Relaxed structures from a DFT study of these cases:
- Ca on Ga's site with added H near the interface of Si3N4 on the polar faces of GaN
- Ca on Ga's site near the interface of Si3N4 on the polar faces of GaN

They can include metastable forms and reference structures, such as a clean host or a free molecule. Learned potentials proposed many of the starting structures, and made any amorphous part.

A periodic cell (CaGa74H22N146Si50), relaxed in r2SCAN:
293
Lattice="11.4786 0 0 -0.4415 11.4701 0 -0.2932 -0.2245 23.9293" pbc="T T T"
H 7.238 10.321 0.011
N 10.163 1.232 0.434
N 0.036 6.627 0.536
N 9.186 4.402 0.678
N 1.692 0.433 0.833
N 6.996 1.969 0.782
N 3.843 2.717 0.831
N 0.766 3.567 0.828
N 6.135 4.981 0.756
N 3.068 5.772 0.839
N 2.175 8.857 0.81
N 10.544 9.636 0.765
N 4.308 11.095 0.775
N 8.307 7.353 0.912
N 5.269 8.077 0.868
N 7.42 10.41 0.999
Ga 8.739 2.5 1.244
Ga 0.406 1.682 1.34
Ga 1.794 7.025 1.335
Ga 10.137 7.84 1.33
Ga 9.237 10.973 1.302
Ga 6.534 0.28 1.44
Ga 3.382 0.905 1.439
Ga 5.696 3.173 1.4
Ga 10.951 4.871 1.408
Ga 7.848 5.559 1.447
Ga 4.757 6.263 1.401
Ga 0.847 10.181 1.366
Ga 2.588 4.089 1.453
Ga 7.001 8.617 1.532
Ga 3.928 9.338 1.468
N 0.358 1.751 3.31
N 8.799 2.508 3.256
N 10.97 4.828 3.322
N 1.704 7.083 3.315
N 10.111 7.846 3.289
N 0.826 10.124 3.346
N 9.227 10.941 3.279
N 6.539 0.204 3.389
N 3.491 0.956 3.383
N 5.662 3.265 3.358
N 2.576 4.006 3.395
N 7.878 5.547 3.362
N 4.82 6.321 3.371
N 7.004 8.617 3.433
N 3.927 9.368 3.386
Ga 1.693 0.472 3.935
Ga 10.098 1.243 3.972
Ga 7.019 2.001 3.954
Ga 3.91 2.742 4.015
Ga 0.808 3.513 3.985
Ga 9.214 4.27 3.973
Ga 6.107 5.034 4.009
Ga 3.032 5.808 3.971
Ga -0.04 6.597 3.981
Ga 8.347 7.336 3.986
Ga 5.24 8.087 4.044
Ga 2.145 8.848 3.965
Ga 10.532 9.645 3.953
Ga 7.459 10.428 3.985
Ga 4.352 11.161 4.04
N 1.712 0.492 5.902
N 10.105 1.238 5.926
N 7.015 1.992 5.924
N 0.819 3.511 5.941
N 9.218 4.281 5.924
N 6.115 5.039 5.949
N 3.029 5.809 5.937
N -0.043 6.565 5.912
N 8.327 7.343 5.911
N 2.173 8.849 5.913
N 10.55 9.645 5.919
N 7.453 10.414 5.929
N 3.913 2.756 5.965
N 5.237 8.101 5.982
N 4.348 11.165 5.987
Ga 0.884 10.157 6.423
Ga 10.101 7.839 6.55
Ga 6.57 0.212 6.588
Ga 3.462 0.983 6.604
Ga 0.386 1.735 6.605
Ga 8.773 2.496 6.582
Ga 5.683 3.253 6.583
Ga 2.583 4.03 6.59
Ga 10.985 4.788 6.578
Ga 7.885 5.56 6.553
Ga 4.789 6.307 6.592
Ga 1.709 7.081 6.569
Ga 7.018 8.63 6.566
Ga 3.912 9.375 6.597
Ga 9.212 10.927 6.589
H -0.032 10.552 8.278
N 10.045 7.66 8.415
N 0.942 10.285 8.435
N 8.755 2.521 8.534
N 5.67 3.251 8.535
N 11.001 4.743 8.534
N 7.84 5.539 8.491
N 4.776 6.309 8.542
N 1.691 7.104 8.522
N 6.996 8.64 8.518
N 3.863 9.375 8.546
N 9.15 11.001 8.496
N 6.529 0.209 8.552
N 3.483 1.014 8.564
N 0.399 1.721 8.591
N 2.579 4.037 8.553
Ga 9.197 4.31 9.12
Ga -0.084 6.552 9.116
Ga 8.313 7.31 9.096
Ga 5.233 8.102 9.138
Ga 10.069 1.236 9.193
Ga 6.995 1.992 9.18
Ga 3.916 2.789 9.214
Ga 0.838 3.509 9.236
Ga 6.109 5.025 9.154
Ga 3.003 5.82 9.196
Ga 2.13 8.847 9.222
Ga 7.445 10.436 9.172
Ga 4.32 11.161 9.173
Ga 1.78 0.544 9.305
Ca 10.409 9.499 9.592
N 8.382 7.425 11.038
N 10.066 1.252 11.146
N 9.198 4.362 11.05
N 6.142 5.014 11.105
N 2.994 5.835 11.145
N -0.08 6.689 11.06
N 5.246 8.073 11.078
N 4.285 11.113 11.112
N 6.994 1.979 11.152
N 3.902 2.789 11.172
N 0.829 3.552 11.233
N 2.107 8.881 11.179
N 7.467 10.417 11.168
N 1.735 0.454 11.275
Ga 10.959 4.896 11.647
Ga 6.494 0.167 11.715
Ga 8.778 2.579 11.695
Ga 7.878 5.65 11.711
Ga 4.793 6.274 11.705
Ga 7.011 8.612 11.711
Ga 3.922 9.303 11.746
Ga 5.679 3.243 11.777
Ga 1.66 7.082 11.823
N 10.557 9.804 11.813
Ga 3.51 0.995 11.865
Ga 0.349 1.733 11.853
Ga 2.6 4.078 11.925
Ga 10.096 7.917 11.9
Ga 9.13 11.049 12.025
Ga 0.93 10.152 12.148
H 0.227 1.533 13.392
N 6.107 0.001 13.549
H 3.804 1.149 13.453
N 8.942 2.938 13.557
N 10.804 5.174 13.589
N 8.06 5.745 13.635
N 4.999 6.106 13.602
N 6.988 8.262 13.602
N 9.979 7.736 13.746
N 4.06 8.678 13.745
N 2.943 4.275 13.804
N 1.394 7.142 13.754
N 5.575 3.145 13.86
N 9.009 0.013 13.995
H -0.015 4.488 13.986
N 1.632 9.835 14.019
H 6.545 3.392 14.093
Si 9.149 4.558 14.081
H 4.26 9.617 14.125
Si 8.374 7.372 14.197
Si 5.491 7.609 14.198
Si -0.205 6.792 14.317
Si 4.552 4.65 14.355
H 0.45 2.64 14.473
Si 2.396 8.332 14.506
H 9.311 10.976 14.533
Si 5.569 1.331 14.569
Si 6.94 11.188 14.648
Si 8.813 1.725 14.742
N 0.552 3.384 15.169
N 7.225 1.386 15.299
Si 2.174 3.896 15.275
Si 0.901 10.592 15.29
N 1.51 0.801 15.523
N 10.67 10.631 15.696
N 3.371 2.726 15.847
N 9.208 4.322 15.751
N 4.643 0.441 15.908
N 10.086 1.832 15.932
N 5.683 7.643 15.911
N 8.445 7.819 15.897
N 6.579 10.165 15.939
N 4.709 4.824 16.088
N -0.378 6.758 16.056
Si 10.614 3.452 16.188
N 2.801 8.026 16.191
Si -0.114 0.795 16.297
Si 3.015 1.167 16.287
H 9.033 5.106 16.365
N 1.954 5.24 16.411
Si 7.026 8.576 16.458
Si 9.803 7.563 16.919
Si 4.373 7.916 16.916
N 1.285 10.022 16.928
Si 5.26 10.854 16.929
Si 4.54 3.33 16.982
H 6.416 2.042 17.061
Si 3.452 5.384 17.208
Si 0.507 5.728 17.185
Si -0.37 10.187 17.318
N 4.244 9.566 17.545
N 11.073 4.191 17.632
Si 2.509 9.155 17.623
N 5.694 2.346 17.722
H 6.813 6.036 17.847
N 2.589 1.344 17.934
N -0.152 0.306 18.018
N 10.299 8.9 17.954
N 9.4 6.417 18.112
N 4.07 6.684 18.113
N 6.853 0.109 18.179
N 3.5 3.99 18.201
N 7.075 8.757 18.167
H 2.039 0.605 18.344
N 0.61 6.729 18.614
H 8.739 2.126 18.657
Si 7.926 5.978 18.808
Si 2.671 2.722 18.939
Si 7.368 10.349 18.89
N 9.633 2.191 19.137
Si 10.058 3.87 19.067
Si 5.914 1.263 19.154
N 8.353 4.411 19.343
Si 10.356 0.672 19.432
Si 10.569 6.496 19.393
N 2.111 8.834 19.354
N 8.976 10.657 19.515
Si 6.5 8.114 19.732
Si 10.109 9.283 19.658
Si 4.28 6.263 19.835
N 4.975 -0.077 19.954
N 1.296 3.017 19.965
Si 1.611 7.254 19.962
N 3.81 2.291 20.124
N 10.926 4.96 20.091
N 5.432 4.889 20.169
N 2.572 5.846 20.285
N 7.498 6.851 20.259
N 9.903 7.759 20.334
N 4.894 7.911 20.286
N 6.637 9.744 20.326
N 6.398 2.459 20.373
Si 7.115 4.021 20.441
N 2.142 0.308 20.511
Si 1.127 4.641 20.617
N -0.028 9.878 20.609
Si 1.718 10.053 20.594
Si 3.774 0.732 20.796
Si 4.895 3.357 20.755
Si 4.78 9.727 20.81
N 10.989 0.925 21.141
Si 1.13 1.587 21.055
H -0.387 10.695 21.122
Si 8.694 7.364 21.48
H 0.17 8.225 21.532
N 0.71 7.36 21.574
N 3.138 9.869 21.686
Si 7.261 10.09 21.921
N 8.362 0.282 22.145
N 7.365 4.291 22.175
N 0.778 4.823 22.324
N 8.207 8.742 22.325
N 4.517 3.634 22.411
N 9.547 6.018 22.366
N 5.531 10.143 22.409
H 7.561 0.822 22.495
N 4.079 0.936 22.471
Si 9.803 1.254 22.499
N 1.676 2.294 22.535
N 10.123 3.029 22.514
H 5.5 6.117 22.556
Si -0.162 6.229 22.651
Si 8.971 4.388 22.834
Si 5.788 4.719 22.938
Si 3.429 2.404 23.041
Si 0.382 3.346 23.038
Si 4.054 10.827 22.958
H 1.941 8.636 23.717
H 10.177 9.397 23.673
H 7.959 7.28 23.831
H 5.011 7.901 23.777

A periodic cell (CaGa74H22N146Si50), relaxed in r2SCAN:
293
Lattice="11.4786 0 0 -0.4415 11.4701 0 -0.2932 -0.2245 23.9293" pbc="T T T"
H 7.222 10.334 0.01
N 10.157 1.236 0.434
N 0.031 6.63 0.538
N 9.182 4.406 0.676
N 1.685 0.434 0.821
N 6.986 1.975 0.775
N 3.835 2.718 0.833
N 0.761 3.569 0.828
N 6.127 4.985 0.755
N 3.057 5.778 0.843
N 2.165 8.861 0.813
N 10.536 9.64 0.765
N 4.298 11.096 0.777
N 8.301 7.356 0.908
N 5.253 8.081 0.867
N 7.41 10.416 0.998
Ga 8.729 2.507 1.232
Ga 0.406 1.683 1.339
Ga 1.787 7.033 1.346
Ga 10.131 7.844 1.33
Ga 9.229 10.976 1.297
Ga 6.519 0.288 1.432
Ga 3.368 0.906 1.445
Ga 5.686 3.178 1.398
Ga 10.948 4.875 1.407
Ga 7.841 5.562 1.443
Ga 4.748 6.266 1.4
Ga 0.839 10.186 1.368
Ga 2.581 4.093 1.454
Ga 6.989 8.617 1.518
Ga 3.913 9.342 1.48
N 8.785 2.523 3.245
N 0.36 1.753 3.309
N 10.965 4.834 3.322
N 1.698 7.096 3.325
N 10.103 7.851 3.289
N 0.813 10.13 3.342
N 9.213 10.948 3.28
N 6.518 0.215 3.38
N 3.469 0.957 3.392
N 5.649 3.269 3.357
N 2.57 4.013 3.396
N 7.868 5.553 3.358
N 4.811 6.324 3.369
N 6.99 8.616 3.42
N 3.909 9.373 3.397
Ga 10.091 1.267 3.938
Ga 7.008 2.008 3.946
Ga 7.43 10.429 3.947
Ga 1.678 0.46 3.969
Ga 3.897 2.743 4.018
Ga 0.804 3.518 3.984
Ga 9.207 4.283 3.967
Ga 6.098 5.038 4.007
Ga 3.023 5.816 3.974
Ga -0.045 6.604 3.985
Ga 8.339 7.342 3.979
Ga 5.226 8.089 4.042
Ga 2.122 8.866 4.002
Ga 10.531 9.649 3.954
Ga 4.335 11.167 4.044
N 1.686 0.477 5.932
N 10.092 1.275 5.895
N 7.008 1.999 5.92
N 0.813 3.519 5.94
N 9.214 4.297 5.919
N 6.11 5.04 5.949
N 3.024 5.816 5.939
N -0.048 6.579 5.916
N 8.319 7.348 5.905
N 2.136 8.879 5.943
N 10.511 9.663 5.922
N 7.406 10.415 5.898
N 3.902 2.753 5.968
N 5.227 8.103 5.978
N 4.336 11.171 5.991
Ga 9.154 10.964 6.412
Ga 6.55 0.223 6.581
Ga 3.44 0.978 6.616
Ga 0.383 1.743 6.603
Ga 8.761 2.522 6.567
Ga 5.671 3.255 6.582
Ga 2.58 4.036 6.591
Ga 10.985 4.8 6.576
Ga 7.878 5.568 6.551
Ga 4.784 6.309 6.592
Ga 1.71 7.098 6.581
Ga 10.09 7.849 6.551
Ga 7.007 8.625 6.553
Ga 3.895 9.378 6.601
Ga 0.826 10.165 6.603
H 10.142 10.802 8.249
N 10.061 7.67 8.418
N 9.177 11.085 8.41
N 8.751 2.544 8.523
N 5.672 3.241 8.535
N 11.012 4.745 8.533
N 7.847 5.547 8.49
N 4.795 6.303 8.542
N 1.721 7.105 8.532
N 7.035 8.632 8.507
N 3.94 9.364 8.544
N 0.941 10.203 8.519
N 6.593 0.198 8.55
N 3.484 0.996 8.573
N 0.407 1.726 8.588
N 2.593 4.037 8.552
Ga 9.206 4.333 9.119
Ga -0.054 6.553 9.107
Ga 8.345 7.311 9.106
Ga 5.264 8.089 9.139
Ga 10.09 1.347 9.207
Ga 7.001 1.996 9.183
Ga 3.912 2.771 9.214
Ga 0.86 3.51 9.236
Ga 6.118 5.017 9.154
Ga 3.018 5.823 9.197
Ga 2.172 8.892 9.201
Ga 7.455 10.386 9.188
Ga 4.343 11.155 9.164
Ga 1.749 0.443 9.277
Ca 10.622 9.453 9.613
N 9.21 4.363 11.049
N 8.391 7.415 11.046
N 10.076 1.256 11.138
N 6.153 5.008 11.105
N 3.009 5.832 11.147
N -0.069 6.702 11.056
N 5.27 8.068 11.079
N 4.308 11.11 11.104
N 7.008 1.977 11.152
N 3.913 2.787 11.172
N 0.839 3.555 11.232
N 2.134 8.878 11.189
N 7.496 10.412 11.154
N 1.748 0.45 11.283
Ga 10.973 4.904 11.644
Ga 6.511 0.164 11.71
Ga 8.786 2.584 11.701
Ga 7.885 5.646 11.716
Ga 4.806 6.27 11.707
Ga 7.026 8.603 11.72
Ga 3.94 9.298 11.746
Ga 3.524 0.99 11.845
Ga 5.686 3.241 11.78
Ga 1.678 7.089 11.82
N 10.576 9.804 11.826
Ga 0.373 1.732 11.851
Ga 2.612 4.078 11.925
Ga 10.098 7.919 11.906
Ga 9.156 11.045 12.02
Ga 0.96 10.152 12.16
H 3.867 1.154 13.448
H 0.21 1.539 13.387
N 6.122 -0.021 13.54
N 8.95 2.939 13.557
N 10.814 5.174 13.588
N 8.069 5.743 13.639
N 5.013 6.102 13.604
N 6.999 8.262 13.607
N 4.074 8.673 13.749
N 2.952 4.273 13.805
N 1.405 7.139 13.755
N 9.988 7.734 13.751
N 5.584 3.143 13.855
N 9.019 0.01 13.988
H -0.005 4.486 13.982
N 1.648 9.832 14.028
H 6.553 3.385 14.096
Si 9.16 4.558 14.082
H 4.274 9.611 14.129
Si 8.384 7.37 14.202
Si 5.501 7.606 14.202
Si -0.193 6.791 14.319
Si 4.561 4.646 14.355
Si 5.558 1.314 14.547
H 0.455 2.638 14.473
Si 2.408 8.327 14.509
H 9.322 10.976 14.526
Si 6.95 11.182 14.646
Si 8.816 1.723 14.74
N 0.559 3.381 15.169
N 7.225 1.38 15.286
Si 2.181 3.893 15.275
Si 0.909 10.588 15.294
N 1.514 0.798 15.521
N 10.677 10.626 15.697
N 3.376 2.721 15.845
N 9.216 4.32 15.752
N 4.646 0.432 15.901
N 10.089 1.828 15.93
N 5.692 7.639 15.914
N 8.453 7.817 15.901
N 6.588 10.162 15.94
N 4.716 4.819 16.088
N -0.371 6.755 16.058
Si 10.621 3.448 16.188
N 2.809 8.022 16.194
Si -0.11 0.791 16.296
Si 3.02 1.162 16.285
H 9.042 5.104 16.366
N 1.96 5.237 16.412
Si 7.034 8.574 16.461
Si 9.811 7.56 16.921
Si 4.38 7.913 16.919
N 1.292 10.021 16.933
Si 5.266 10.852 16.927
Si 4.545 3.325 16.981
H 6.415 2.032 17.057
Si 3.46 5.38 17.208
Si 0.513 5.724 17.186
Si -0.364 10.184 17.321
N 4.252 9.563 17.547
N 11.079 4.187 17.633
Si 2.516 9.152 17.625
N 5.697 2.339 17.72
H 6.818 6.033 17.847
N 2.595 1.34 17.933
N -0.149 0.304 18.018
N 10.305 8.897 17.956
N 9.405 6.414 18.113
N 4.077 6.679 18.114
N 6.857 0.106 18.18
N 3.506 3.985 18.2
N 7.08 8.755 18.169
H 2.046 0.6 18.344
N 0.614 6.726 18.616
H 8.74 2.123 18.656
Si 7.929 5.976 18.809
Si 2.674 2.719 18.937
Si 7.371 10.347 18.892
N 9.635 2.188 19.135
Si 10.06 3.868 19.067
Si 5.916 1.26 19.155
N 8.355 4.409 19.344
Si 10.358 0.67 19.431
Si 10.572 6.494 19.395
N 2.115 8.832 19.355
N 8.978 10.655 19.515
Si 6.502 8.112 19.734
Si 10.112 9.281 19.659
Si 4.283 6.261 19.837
N 4.976 -0.079 19.956
N 1.3 3.015 19.965
Si 1.614 7.252 19.963
N 3.812 2.288 20.124
N 10.928 4.957 20.092
N 5.434 4.887 20.171
N 2.575 5.843 20.287
N 7.5 6.849 20.26
N 9.905 7.757 20.334
N 4.896 7.909 20.288
N 6.638 9.743 20.328
N 6.4 2.457 20.373
Si 7.116 4.019 20.441
N 2.142 0.306 20.511
Si 1.129 4.639 20.618
N -0.026 9.876 20.61
Si 1.719 10.052 20.594
Si 3.775 0.73 20.797
Si 4.896 3.354 20.757
Si 4.781 9.726 20.812
N 10.99 0.924 21.14
Si 1.13 1.586 21.054
H -0.385 10.693 21.122
Si 8.695 7.363 21.48
H 0.173 8.225 21.533
N 0.712 7.359 21.575
N 3.138 9.868 21.687
Si 7.261 10.088 21.923
N 8.362 0.281 22.143
N 7.363 4.292 22.175
N 0.778 4.823 22.325
N 8.207 8.741 22.325
N 4.514 3.632 22.411
N 9.548 6.018 22.365
N 5.53 10.142 22.412
H 7.559 0.824 22.486
N 4.077 0.935 22.472
Si 9.802 1.255 22.497
N 1.674 2.294 22.535
N 10.12 3.029 22.513
H 5.497 6.118 22.554
Si -0.161 6.23 22.652
Si 8.969 4.39 22.832
Si 5.784 4.72 22.936
Si 3.426 2.402 23.043
Si 0.38 3.346 23.038
Si 4.049 10.825 22.96
H 1.934 8.637 23.721
H 10.169 9.4 23.673
H 7.958 7.281 23.826
H 4.985 7.907 23.776

A periodic cell (CaGa74H22N146Si50), relaxed in r2SCAN:
293
Lattice="11.4786 0 0 -0.4415 11.4701 0 -0.2932 -0.2245 23.9293" pbc="T T T"
H 7.225 10.324 0.008
N 10.16 1.238 0.43
N 0.034 6.633 0.536
N 9.185 4.409 0.677
N 1.688 0.439 0.83
N 6.991 1.976 0.776
N 3.84 2.722 0.831
N 0.763 3.574 0.827
N 6.133 4.987 0.755
N 3.064 5.778 0.84
N 2.172 8.862 0.81
N 10.54 9.642 0.763
N 4.305 11.1 0.772
N 8.307 7.36 0.91
N 5.266 8.081 0.866
N 7.415 10.415 0.994
Ga 8.734 2.509 1.238
Ga 0.403 1.688 1.337
Ga 1.791 7.031 1.339
Ga 10.136 7.847 1.332
Ga 9.231 10.978 1.295
Ga 6.529 0.287 1.434
Ga 3.377 0.91 1.436
Ga 5.693 3.18 1.398
Ga 10.95 4.88 1.409
Ga 7.847 5.567 1.448
Ga 4.755 6.268 1.4
Ga 0.843 10.187 1.364
Ga 2.585 4.094 1.453
Ga 6.999 8.621 1.529
Ga 3.925 9.342 1.467
N 8.791 2.523 3.249
N 0.354 1.76 3.306
N 10.967 4.841 3.324
N 1.7 7.089 3.318
N 10.109 7.856 3.291
N 0.821 10.131 3.344
N 9.218 10.951 3.272
N 6.53 0.214 3.382
N 3.482 0.962 3.382
N 5.655 3.273 3.357
N 2.571 4.012 3.395
N 7.875 5.56 3.364
N 4.817 6.326 3.369
N 7.002 8.621 3.43
N 3.924 9.373 3.383
Ga 1.685 0.478 3.932
Ga 7.013 2.009 3.949
Ga 10.088 1.257 3.959
Ga 3.904 2.746 4.014
Ga 0.802 3.523 3.984
Ga 9.211 4.283 3.971
Ga 6.105 5.041 4.009
Ga 3.029 5.814 3.971
Ga -0.044 6.611 3.991
Ga 8.35 7.347 3.992
Ga 5.238 8.091 4.041
Ga 2.141 8.856 3.969
Ga 10.525 9.659 3.951
Ga 7.448 10.436 3.974
Ga 4.345 11.166 4.035
N 1.696 0.506 5.903
N 10.089 1.263 5.907
N 7.005 2.002 5.919
N 0.809 3.524 5.941
N 9.216 4.3 5.921
N 3.029 5.813 5.937
N -0.047 6.589 5.927
N 8.339 7.36 5.924
N 2.165 8.866 5.912
N 10.534 9.673 5.917
N 7.432 10.424 5.912
N 3.904 2.756 5.965
N 6.118 5.045 5.951
N 5.239 8.102 5.976
N 4.336 11.169 5.98
Ga 0.865 10.186 6.432
Ga 6.556 0.222 6.582
Ga 3.449 0.981 6.598
Ga 0.364 1.746 6.594
Ga 8.76 2.518 6.573
Ga 5.673 3.259 6.581
Ga 2.575 4.033 6.587
Ga 10.982 4.807 6.582
Ga 7.885 5.576 6.555
Ga 4.789 6.311 6.592
Ga 1.718 7.093 6.576
Ga 10.105 7.872 6.569
Ga 7.017 8.643 6.563
Ga 3.913 9.376 6.594
Ga 9.186 10.956 6.568
H 0.291 9.339 8.309
N 0.979 10.091 8.434
N 9.013 11.109 8.443
N 6.478 0.237 8.545
N 8.723 2.577 8.525
N 5.641 3.251 8.533
N 2.57 4.019 8.547
N 11.002 4.781 8.539
N 7.858 5.587 8.495
N 4.787 6.301 8.542
N 1.729 7.093 8.53
N 10.117 7.808 8.466
N 7.021 8.653 8.515
N 3.947 9.356 8.539
N 3.402 0.956 8.56
N 0.36 1.715 8.577
Ga 9.198 4.346 9.123
Ga -0.059 6.6 9.134
Ga 8.364 7.36 9.103
Ga 5.278 8.083 9.141
Ga 10.016 1.289 9.17
Ga 6.976 2.006 9.173
Ga 3.882 2.75 9.205
Ga 0.827 3.51 9.23
Ga 6.121 5.026 9.151
Ga 3.017 5.795 9.195
Ga 2.252 8.815 9.245
Ga 7.382 10.463 9.163
Ga 4.295 11.154 9.173
Ga 1.677 0.46 9.269
Ca 10.323 9.783 9.593
N 8.389 7.417 11.041
N 10.054 1.239 11.133
N 6.991 1.976 11.146
N 9.202 4.359 11.053
N 6.147 5 11.103
N 3.007 5.812 11.144
N -0.062 6.673 11.071
N 5.261 8.06 11.082
N 4.283 11.101 11.111
N 1.703 0.412 11.234
N 3.892 2.762 11.16
N 0.827 3.535 11.227
N 2.142 8.857 11.198
N 7.465 10.417 11.166
Ga 10.966 4.887 11.648
Ga 6.485 0.17 11.714
Ga 8.773 2.578 11.691
Ga 7.881 5.647 11.712
Ga 4.802 6.262 11.705
Ga 7.021 8.607 11.712
Ga 3.479 0.966 11.846
Ga 0.343 1.713 11.833
Ga 5.665 3.229 11.764
Ga 1.678 7.063 11.829
Ga 3.943 9.292 11.765
N 10.554 9.805 11.819
Ga 2.602 4.057 11.921
Ga 10.112 7.92 11.867
Ga 0.935 10.123 12.142
Ga 9.119 11.05 12.055
H 3.692 1.102 13.426
H 0.235 1.515 13.375
N 6.109 0.023 13.554
N 8.944 2.933 13.554
N 10.809 5.167 13.59
N 8.065 5.743 13.636
N 5.009 6.1 13.602
N 6.996 8.262 13.603
N 9.989 7.732 13.726
N 2.947 4.271 13.8
N 1.405 7.129 13.758
N 4.073 8.674 13.755
N 5.573 3.134 13.861
N 9.014 0.009 14.002
H -0.01 4.481 13.988
N 1.634 9.823 14.018
H 6.546 3.388 14.074
Si 9.155 4.555 14.078
H 4.269 9.61 14.144
Si 8.388 7.373 14.189
Si 5.502 7.603 14.2
Si -0.201 6.789 14.309
Si 4.554 4.647 14.355
H 0.458 2.634 14.473
Si 2.402 8.324 14.508
H 9.314 10.973 14.546
Si 5.599 1.344 14.594
Si 6.943 11.187 14.65
Si 8.824 1.727 14.746
N 0.559 3.378 15.168
N 7.242 1.387 15.315
Si 2.179 3.895 15.272
Si 0.907 10.587 15.286
N 1.518 0.796 15.521
N 9.212 4.315 15.749
N 10.675 10.631 15.693
N 3.377 2.727 15.847
N 4.654 0.449 15.911
N 10.096 1.83 15.931
N 5.692 7.639 15.913
N 8.456 7.824 15.89
N 6.582 10.164 15.938
N 4.711 4.824 16.087
N -0.375 6.758 16.051
Si 10.622 3.451 16.187
N 2.808 8.022 16.193
Si -0.103 0.793 16.297
Si 3.022 1.168 16.286
H 9.034 5.099 16.362
N 1.956 5.24 16.407
Si 7.034 8.575 16.456
Si 9.808 7.563 16.915
Si 4.38 7.915 16.916
N 1.29 10.018 16.925
Si 5.266 10.855 16.932
Si 4.543 3.333 16.984
H 6.426 2.052 17.071
Si 3.454 5.385 17.207
Si 0.51 5.73 17.181
Si -0.365 10.185 17.316
N 4.248 9.566 17.543
N 11.078 4.192 17.63
Si 2.513 9.152 17.622
N 5.699 2.353 17.726
H 6.817 6.036 17.845
N 2.593 1.345 17.932
N -0.145 0.305 18.017
N 10.303 8.9 17.952
N 9.403 6.418 18.108
N 4.074 6.684 18.113
N 6.856 0.111 18.18
N 3.501 3.992 18.2
N 7.081 8.759 18.165
H 2.044 0.605 18.343
N 0.614 6.73 18.611
H 8.742 2.126 18.656
Si 7.929 5.979 18.806
Si 2.673 2.724 18.938
Si 7.372 10.35 18.889
N 9.638 2.192 19.132
Si 10.061 3.872 19.065
Si 5.916 1.266 19.157
N 8.356 4.412 19.342
Si 10.36 0.673 19.429
Si 10.572 6.498 19.39
N 2.114 8.836 19.352
N 8.979 10.659 19.513
Si 6.503 8.116 19.73
Si 10.112 9.284 19.656
Si 4.283 6.264 19.835
N 4.977 -0.075 19.953
N 1.299 3.019 19.965
Si 1.613 7.256 19.96
N 3.814 2.293 20.121
N 10.929 4.962 20.089
N 5.435 4.891 20.168
N 2.574 5.848 20.284
N 7.501 6.852 20.257
N 9.905 7.76 20.331
N 4.897 7.913 20.284
N 6.639 9.746 20.325
N 6.402 2.461 20.375
Si 7.118 4.023 20.441
N 2.143 0.311 20.51
Si 1.129 4.643 20.617
N -0.026 9.88 20.607
Si 1.72 10.056 20.592
Si 3.776 0.734 20.795
Si 4.898 3.359 20.756
Si 4.782 9.729 20.809
N 10.991 0.928 21.139
Si 1.131 1.59 21.055
H -0.385 10.696 21.12
Si 8.696 7.367 21.477
H 0.173 8.229 21.53
N 0.712 7.364 21.573
N 3.14 9.872 21.684
Si 7.263 10.093 21.92
N 8.363 0.285 22.141
N 7.365 4.296 22.174
N 0.779 4.827 22.323
N 8.209 8.745 22.322
N 4.517 3.637 22.41
N 9.549 6.022 22.364
N 5.532 10.146 22.407
H 7.561 0.826 22.489
N 4.079 0.94 22.47
Si 9.802 1.259 22.496
N 1.676 2.298 22.535
N 10.122 3.033 22.512
H 5.499 6.12 22.554
Si -0.161 6.234 22.65
Si 8.971 4.394 22.833
Si 5.788 4.724 22.937
Si 3.429 2.408 23.041
Si 0.381 3.351 23.037
Si 4.054 10.83 22.957
H 1.937 8.638 23.717
H 10.174 9.399 23.671
H 7.961 7.286 23.829
H 5.008 7.904 23.775
